formula & space group & case & functional & remark & result & experiment \\
\hline
ZnHg$_{3}$STe$_{3}$ & R3m & - & Stillinger-Weber (force field) & - & elastic constant C$_{44}$ 15.08 GPa; Poisson's ratio (Voigt–Reuss–Hill average) 0.347; longitudinal sound speed in the polycrystalline material 3.094 km s⁻¹; aggregate shear-wave velocity V$_{S}$ 1.499 km s⁻¹; θ$_{D}$^el 161.5 K & - \\
Cu$_{2}$Rh$_{7}$Sr$_{3}$ & R-3m & pressure: 2.5 GPa & PBEsol & - & cell volume per atom 17.0 Å^3/atom & - \\
Al$_{5}$RuTi & P4/mmm & - & HSE06 & - & theoretical E$_{gap}$ 0.00 eV & - \\
Rh$_{3}$FeCa$_{2}$ & R-3m & - & N12 & not the ground state; doubtful: it includes the strain energy of another functional's geometry & formation energy per atom -0.20 eV per atom & - \\
Ti2FeCu9 & P4/mmm & - & EAM (force field) & without LO-TO splitting & maximum zone-center phonon frequency (no LO-TO splitting) 291 cm-1 & - \\
litharge (PbO) & - & [100] axis strained uniaxially by -1% & r2SCAN+rVV10 & - & c-axis lattice parameter 5.012 angstrom; mass per unit volume 9.345 g/cm^3; ⟨d$_{NN}$⟩ 2.309 angstrom; smallest first-neighbour distance of lead 2.309 angstrom; d$_{max}$ from Pb to its first coordination shell 2.321 angstrom; mean ε$_{trans}$ 0.510 % & unstrained PbO (red, tetragonal (litharge), P4/nmm): density 9.35 g/cm³ (303 K, X-ray); unstrained PbO (tetragonal, P4/nmm): a = 3.976, c = 5.023 Å \\
K$_{2}$RbCsCl$_{4}$ & P2/m & - & DD-RSH-CAM & - & theoretical minimum direct energy gap 8.581 eV; median of the optical transition energies 14.51 eV & - \\
Ge$_{5}$Si$_{5}$C$_{2}$ & Cm & [010] axis strained uniaxially by +0.8% & GFN1-xTB (tight binding) & - & near-Fermi-level density of states (DOS, window half-width ≈ 0.4 eV) 0.159 states/eV per atom & - \\